Computed values

HISS gives Rh2In2Sn in P-3m1 a DOS within ~0.2 eV of E<sub>F</sub> of 0.305 states/eV per atom, a Voigt–Reuss–Hill shear modulus of 60.49 GPa, an E<sub>Hill</sub> of 159.5 GPa, a stiffness matrix element C11 of 223.9 GPa, a stiffness matrix element C12 of 112.4 GPa and a stiffness matrix element C13 of 101.5 GPa. RPA@PBEsol gives Ti2NiAl2 in R3m (remark: doubtful: it includes the strain energy of another functional's geometry) a heat of formation of -0.1 eV/atom.